Simulation summary

1. baddeleyite-type HfO2, fluorine-lanthanum pair (FO–LaHf), charge +1, spin 1/2, on the O site with 3 Hf at a mean 2.08 Å, about C1 symmetry, nucleus: Hf with 7 O at 2.02 to 2.28 Å, 3.92 Å from the atom with the most spin: HSE06 (remark: the isotropic part lacks core polarization) ¹⁷⁷Hf A-tensor eigenvalue of smallest magnitude 0.67 MHz, ¹⁷⁷Hf HFC principal value A_ii (second largest in magnitude) 0.79 MHz, hafnium-177 hyperfine interaction tensor eigenvalue farthest from zero 10.6 MHz
2. HfZrO4 (Pc), Sc on Hf's site next to Ti on Hf's site, polar orthorhombic phase, Hf and Zr in alternate (001) planes, charge 0, spin 1/2, about C1 symmetry, nucleus: Hf with 7 O at 2.02 to 2.41 Å, 4.68 Å from the atom with the most spin: HSE06 (remark: hardly checked against measurements for such a metal; a lower, rearranged state exists; the isotropic part lacks core polarization) ¹⁷⁷Hf A-tensor eigenvalue of smallest magnitude -0.39 MHz, ¹⁷⁷Hf HFC principal value A_ii (second largest in magnitude) -0.44 MHz, hafnium-177 hyperfine interaction tensor eigenvalue farthest from zero 2.28 MHz